DFT results

Compound & System & Theory & Remark & Result \\
\hline
bare (0001)-oriented α-Al₂O₃ substrate & ordered monolayer of the amine C18H39N (R-NH2 → RNH2*, R = octadecyl), 3.41 molecules per square nanometre, with 2 in the computational cell & optB88-vdW on rev-vdW-DF2 geometries & this kind of calculation missed its lab check; such changes were mostly too negative & Φ_coated − Φ_uncoated (step in E_vac at zero band bending) -2.09 eV \\
unmodified TiN (100) surface & ordered monolayer of the thiol C10H5F17S (R-SH → RS* + ½ H2, R = 1H,1H,2H,2H-perfluorodecyl), 3.74 molecules per square nanometre, with 2 in the computational cell & rev-vdW-DF2 & this kind of calculation missed its lab check; such changes were mostly too negative & coating-induced work function change 2.48 eV \\
(110) face of bare molybdenum & ordered monolayer of the phosphonic acid C4H11O3P (R-PO(OH)2 → RPO3* + H2, R = butyl), 4.77 molecules per square nanometre, with 1 in the computational cell & BEEF-vdW on rev-vdW-DF2 geometries & this kind of calculation missed its lab check; such changes were mostly too negative & coating-induced work function change -1.12 eV \\
(111) face of bare rhodium & ordered monolayer of the phosphonic acid C12H27O3P (R-PO(OH)2 → RPO3H* + ½ H2, R = dodecyl), 4.02 molecules per square nanometre, with 1 in the computational cell & BEEF-vdW on rev-vdW-DF2 geometries & this kind of calculation missed its lab check; such changes were mostly too negative & coating-induced work function change -1.68 eV \\
bare Cu2O(111) & ordered monolayer of the amine C4H11N (R-NH2 → RNH2*, R = butyl), 3.23 molecules per nm², 1 per cell & rev-vdW-DF2 & this kind of calculation missed its lab check; such changes were mostly too negative; a non-stoichiometric surface may be more stable; includes a rearrangement of the surface & Φ_coated − Φ_uncoated (step in E_vac at zero band bending) -2.47 eV \\
(0001) face of bare cobalt & ordered monolayer of the amine C12H27N (R-NH2 → RNH2*, R = dodecyl), 5.44 molecules per square nanometre, with 2 in the computational cell & r2SCAN+rVV10 on rev-vdW-DF2 geometries & this kind of calculation missed its lab check; such changes were mostly too negative & coating-induced work function change -3.31 eV \\
bare monoclinic HfO2(-111) & ordered monolayer of the carboxylic acid C13H23F3O2 (R-COOH → RCOO* + H*, R = 12,12,12-trifluorododecyl, H* on a surface anion), 2.29 molecules per nm², 1 per cell & r2SCAN+rVV10 on rev-vdW-DF2 geometries & this kind of calculation missed its lab check; such changes were mostly too negative & Φ_coated − Φ_uncoated (step in E_vac at zero band bending) -1.15 eV \\
(110) face of bare tantalum & ordered monolayer of the thiol C2H6S (R-SH → RS* + ½ H2, R = ethyl), 4.35 molecules per square nanometre, with 1 in the computational cell & rev-vdW-DF2 & this kind of calculation missed its lab check; such changes were mostly too negative & coating-induced work function change -2.37 eV \\